Calculations on Cu2WS2Se2 [Fmm2] with PBE+D3(BJ) yield a theoretical band gap of 1.17 eV.